Formula	Symmetry	Functional	Calculated excess of the least direct gap over the band gap, by the optimally tuned hybrid [eV]
monoclinic SSeSi	P2_1/c, no. 14	an optimally tuned hybrid (PBE-based, with a spin-orbit correction)	0.02